{"formula": "Zr4N", "sg": "Pm-3m", "case": "neutral Zr-site vacancy (12-fold site), 40-atom host supercell", "xc": "AM05", "DOS within ~0.4 eV of EF [states/eV per atom]": 0.871}
{"formula": "NbW2ReSe8", "sg": "Imm2", "case": "neutral Se-site vacancy (site 4 of 4), 24-atom simulation cell, with respect to the elemental phases", "xc": "rVV10", "defect formation energy [eV]": 2.73}
{"formula": "LiSrBi", "sg": "Pnma", "case": "(100) face, 16.2 Å thick layer", "xc": "HSEsol", "remark": "doubtful: it includes the strain energy of another functional's geometry", "surface energy per unit area [J/m2]": 0.85}
{"formula": "Ba3CaMg2", "sg": "P4/mmm", "case": "(101) face, 8.2 Å thick layer", "xc": "r²SCAN", "DOS within ~0.2 eV of EF [states/eV per atom]": 1.115}
{"formula": "Au2SiTe4", "sg": "I-42m", "case": "(101) face, 15.6 Å thick layer", "xc": "HISS", "computed band gap Eg [eV]": 0.00}
{"formula": "PdAuIn4", "sg": "P4/mmm", "case": "neutral antisite Pd on the Au sublattice, 24-atom simulation cell, with respect to the elemental phases", "xc": "r2SCAN+D3(BJ)-ATM", "defect formation energy [eV]": -0.55}
{"formula": "AlNbC2", "sg": "R-3m", "case": "(11-20) surface, 7.8 Å film", "xc": "GGA-PBEsol", "vacuum work function [eV]": 4.68}
{"formula": "MgLu2TiO6", "sg": "R-3", "case": "(11-20) face, 10.9 Å thick layer", "xc": "r²SCAN", "surface energy per unit area [J/m2]": 1.23}
{"formula": "Ag3In2Sn2", "sg": "C2/m", "xc": "rev-vdW-DF2", "remark": "doubtful: it includes the strain energy of another functional's geometry", "formation enthalpy [eV atom⁻¹]": 0.07}
{"formula": "MnFeCo2Ni4", "sg": "P-4m2", "case": "Mo substitutional on Mn, 1 out of 4", "xc": "r²SCAN", "DOS within ~0.4 eV of EF [states/eV per atom]": 0.687, "spin polarization around the Fermi energy [%]": -35.94, "total spin magnetic moment of the cell [μ_B]": 44.47, "maximum site-projected spin moment [μ_B]": 3.573}
{"formula": "CaLa3Se4", "sg": "Cmmm", "case": "neutral Se-site vacancy (next to 1 Ca and 5 La), 32-atom host supercell", "xc": "r²SCAN", "mean radial displacement of the defect's first coordination shell (positive outward) [Å]": 0.006, "largest atomic shift in the host crystal [Å]": 0.026}
{"formula": "VIr7", "sg": "Fm-3m", "case": "neutral interstitial N, 32-atom supercell, Ir-rich conditions", "xc": "MACE-MPA-0 (machine-learned potential)", "defect formation energy [eV]": 2.26}